First-principles data

crystal, system, functional, remark, desorption energy of the etch product [eV]
"fluorinated (0001)-oriented alpha-phase Al2O3, fluorine areal density 10.2×10¹⁴ cm⁻²", "reaction Al(acac)2* + F* → Al vacancy + AlF(acac)2(g) at a top Al atom (originally bonded to 3 F and 3 O), rebuilt surface, 1.37 nm² simulation cell", r2SCAN+rVV10, "not checked against measurements; crowded by its periodic images; the starting site has a lower form; the surface has many rebuilt forms, and lower ones may exist", 5.83